Computed values

crystal, symmetry, case, method, remark, result, observed
SrZnSbF, P4/nmm, "neutral Zn self-interstitial, cell size N_atoms = 32", PBEsol, doubtful, total magnetic moment per cell 0.221 μ_B; maximum site-projected spin moment 0.048 μ_B, -
Nb3Al2C, P4132, "Re-on-Nb substitution, 1 out of 12", OFR2, -, calculated E_LUMO − E_HOMO 0.000 eV, -
MgAu2AgAl2, P-3m1, "(10-10) surface, 11.6 Å film", PET-MAD-S 1.6 (machine-learned potential), -, E_surf 1.22 J/m², -
Ta2Nb4As3P3, Cm, "neutral P-on-As antisite (next to 2 Nb and 4 Ta), 36-atom simulation cell, with respect to the elemental phases", PBEsol, -, formation energy E_f -0.75 eV, -
SrH2F4, Fddd, -, r²SCAN, -, cell volume per atom 12.3 Å^3/atom, -
PbSn4S5, I4, "neutral Sn-on-S antisite (next to 1 Pb and 5 Sn), cell size N_atoms = 30", r²SCAN, -, mean radial displacement of the defect's first coordination shell (positive outward) 0.040 Å, -
Ta3Ru, P4/mmm, "Au-on-Ru substitution, 1 out of 8", HSE06, doubtful: it includes the strain energy of another functional's geometry, ΔE_sub 2.32 eV, -
(100)-oriented BaZnGe3 surface, I4mm, 4.7-Å-thick slab, PET-OMat-S (machine-learned potential), -, E_surf 0.44 J/m², -
Sc2Nb3Ge3, Amm2, "As-on-Ge substitution (site 2 of 4), 1 out of 12", rev-vdW-DF2, doubtful: it includes the strain energy of another functional's geometry, ΔE_sub -0.38 eV, -
WRh3, P63/mmc, -, revTPSS, -, DOS within ~0.4 eV of E_F 0.706 states/eV per atom, -
LaPbSbO6, P312, "(11-20) surface, 5.5 Å film", PBEsol, -, ionization energy 6.83 eV, -
C40 CrSi2, -, "S-on-Si substitution, 1 out of 18", BEEF-vdW, -, ΔE_sub 2.55 eV, -
Hf3ZrTiSe10, -, sheet, r²SCAN, -, unit cell dimension a 3.747 Å; cell length b 16.31 Å; distance between the outermost atomic planes 3.170 Å, -
Zr4NiCu, I422, "(100) surface, 13.1 Å film", MACE-MPA-0 (machine-learned potential), -, E_surf 1.70 J/m², -
KNaTeBr6, P312, "(11-20) surface, 11.0 Å film", HISS, -, ionization energy 7.22 eV, -
RuRhCoAl3, P4mm, "Zn-on-Al substitution (next to 4 Rh and 4 Ru), 1 out of 12", HSE06, -, ΔE_sub 1.85 eV, -
(010)-oriented NiPS surface, P21/c, 10.9-Å-thick slab, MACE-MPA-0 (machine-learned potential), -, E_surf 0.47 J/m², -
B2PAs, I-42d, "(110) surface, 8.2 Å film", PBEsol+D3(BJ), doubtful: it includes the strain energy of another functional's geometry, E_surf 2.40 J/m², -
Pt5NiGe3, Cm, "neutral Ge vacancy (next to 2 Ni and 7 Pt), 27-atom simulation cell, with respect to the elemental phases", PBEsol, -, formation energy E_f 2.44 eV, -
CaMoSiO5, C2/c, -, r²SCAN, -, maximum site-projected spin moment 1.208 μ_B, -
WMoS3Te, R3m, "neutral Te-on-Mo antisite, cell size N_atoms = 54", LDA, "doubtful: the moment doesn't fit the electron count, so bands are partly filled on this k-mesh", total magnetic moment per cell 1.534 μ_B; maximum site-projected spin moment 0.183 μ_B, -
(100)-oriented AlBN2 surface, P-4m2, 7.0-Å-thick slab, LDA, -, ionization energy 5.83 eV, -
HfZr3Sb2P2, P3m1, -, r²SCAN+SOC, -, DOS within ~0.4 eV of E_F 0.283 states/eV per atom, -
Ga2AlPAs2, C2, "neutral As vacancy (site 3 of 4), 48-atom cell", HSE06, -, calculated largest spacing between adjacent energy levels near the Fermi level 0.740 eV; calculated E_LUMO − E_HOMO 0.568 eV; total magnetic moment per cell 1 μ_B; maximum site-projected spin moment 0.183 μ_B, -
ordered Hg0.25Zn0.75Te, Pmn21, "Bi-on-Hg substitution, 1 out of 4", r²SCAN+SOC, -, calculated largest spacing between adjacent energy levels near the Fermi level 0.829 eV; calculated E_LUMO − E_HOMO 0.000 eV, -
In3Ga2P4As, Cm, "Sn-on-Ga substitution (site 2 of 2), 1 out of 6", r²SCAN, doubtful, ΔE_sub 1.47 eV, -
CaLaNiCu, Amm2, -, vdW-DF-cx, -, calculated band-gap energy 0.00 eV, -
Hf2Cr3Mn, R-3m, -, HSE06, -, DOS within ~0.4 eV of E_F 0.430 states/eV per atom, -
Ga5As3Se3, Pmm2, -, DD-RSH-CAM, -, calculated largest spacing between adjacent energy levels near the Fermi level 1.544 eV; calculated E_LUMO − E_HOMO 1.544 eV, "Ga2.5As1.5Se1.5 (alloy, sphalerite, F-43m): band gap 1.6 eV (conductivity and Hall vs temperature)"
(110)-oriented SrScCuTe3 surface, Cmcm, 12.1-Å-thick slab, r²SCAN, -, ionization energy 4.60 eV, -
(010)-oriented Zr6FeCo5 surface, Cmmm, 20.0-Å-thick slab, r²SCAN, -, mean NN distance 2.720 Å; separation of the film's two opposite outermost atomic planes 18.19 Å; separation of the closest pair of atoms 2.570 Å, -
BaZrO3, I4/mcm, -, HSE06, -, calculated largest spacing between adjacent energy levels near the Fermi level 4.726 eV; calculated E_LUMO − E_HOMO 4.726 eV, "BaZrO3 (cubic perovskite, Pm-3m): band gap 5.33 eV"